Computed values

dissociative (e,2e) reaction of gas-phase RhClBr2 leading to neutral RhClBr and the Br⁺ ion by PBE0-D3(BJ)//ωB97X-D3(BJ) (remark: not checked against measurements; a ground state's spin is unsure) -> 0 K thermochemical threshold energy 13.41 eV
the gas-phase dissociative electron attachment e⁻ + MoCpF2 → MoF2⁻ + Cp by B2GP-PLYP-D3(BJ)//ωB97X-D3(BJ) (remark: not checked against measurements; a ground state's spin is unsure) -> 0 K thermochemical threshold energy 2.33 eV
gas-phase dissociative ionization e⁻ + TiCp2Cl → TiCp2 + Cl⁺ + 2 e⁻ by r²SCAN-D4//ωB97X-D3(BJ) (remark: not checked against measurements) -> 0 K thermochemical threshold energy 17.48 eV
the gas-phase dissociative ionization e⁻ + HfCl3Br → HfCl2Br⁺ + Cl + 2 e⁻ by CCSD(T)//ωB97X-D3(BJ) (remark: not checked against measurements) -> 0 K thermochemical threshold energy 12.93 eV